Simulation summary

- Ti3PdNi2 (space group P4/mmm, No. 123): PET-OMat-S (machine-learned potential) B0 140 GPa
- Pt2AgB (space group P21/m): PET-OMat-S (machine-learned potential) B0 162 GPa
- La3Ru2Cu4 (space group C2/m, No. 12): DFT (PBEsol) B0 88 GPa
- HfTi3Bi2P2 (space group P3m1): DFT (PBEsol) B0 116 GPa
- Al8Si (space group I4/mmm, No. 139): PET-OMat-S (machine-learned potential) B0 77 GPa
- MnCo3 (space group R-3m, No. 166): MACE-MPA-0 (machine-learned potential) B0 124 GPa
- Zr2TaVNb12 (space group Imm2): DFT (PBEsol) B0 167 GPa
- ordered MgHf0.5Zr1.5In (space group Fmmm, No. 69): DFT (PBEsol) B0 90 GPa